Simulation summary

When orthorhombic As1 Bi2 K8 Rb4 Sb1 (space group Imm2, #44) is calculated with SCAN+rVV10 (remark: doubtful: it includes the strain energy of another functional's geometry), the energy of mixing from Rb2K4SbBi and Rb2K4AsBi in the P-6m2 structure is -0.306 meV/atom.